Calculated properties

1. Hf3AlN2 [Immm]: PBEsol density of states within about 0.2 eV of the Fermi level 0.296 states/eV per atom
2. La-Cu compound LaCu₅ [F4̄3m, no. 216], fixed LaAg₅ cell: r2SCAN density of states within about 0.2 eV of the Fermi level 0.724 states/eV per atom
3. Ti-Nb-Co-Al compound Ti₃NbCoAl₅ [P4mm, no. 99], uniaxially strained by -2% along [001]: r²SCAN-L density of states within about 0.2 eV of the Fermi level 0.750 states/eV per atom
4. Ti3Mo4 [I4/mmm], at 5 GPa: r²SCAN+SOC density of states within about 0.2 eV of the Fermi level 0.987 states/eV per atom
5. La-Rh-In-Ga compound La₄Rh₄InGa [C2/m, no. 12]: r2SCAN density of states within about 0.2 eV of the Fermi level 0.722 states/eV per atom
6. Ca₃CuN₂O [P4/mmm, no. 123], uniaxial strain ∥ [001]: +3%, transverse dimensions constant: PBEsol+U density of states within about 0.2 eV of the Fermi level 0.530 states/eV per atom
7. Ti₂SiPTe₂ [P4̄m2, no. 115]: r²SCAN+D3(BJ) density of states within about 0.2 eV of the Fermi level 0.306 states/eV per atom, shear modulus (Hill average) 40.18 GPa, Young's modulus (Hill average) 97.64 GPa, elastic constant C11 188.9 GPa, elastic constant C12 41.49 GPa, elastic constant C13 21.83 GPa
8. MgAuSn2 [Cmcm]: PBEsol density of states within about 0.2 eV of the Fermi level 0.413 states/eV per atom